a Si dangling bond (backed by three Si) near the interface of HfO2 on Si(001), 0.6 Å into the Si from interface 1, the upper (001) face of Si against HfO2, total charge +1, reaction: Si-H → bare Si + H in a nearby bond by DFT-HSE06 (remark: one path at one site in one model; this method missed its lab check) -> energy of the transition state relative to the neutral passivated site alone and a hole at the valence edge of Si 2.16 eV, energy of the final state relative to the neutral passivated site alone and a hole at the valence edge of Si 1.19 eV